bare W(110), surface W atom (bonded to 10 W, and to 2 Si of the adsorbate; level with the adsorbate-free surface's top heavy atom) beside reacted Si2Cl6 (split into ClSi (on W), Cl2Si (on W) and 3 × Cl (on W)), coverage 0.88 per nm²
functional: r2SCAN+rVV10
remark: other products may be lower
shortest bond length W-W: 2.69 Å
longest bond length W-W: 3.24 Å
shortest bond length W-Si (to the adsorbate): 2.43 Å
longest bond length W-Si (to the adsorbate): 2.44 Å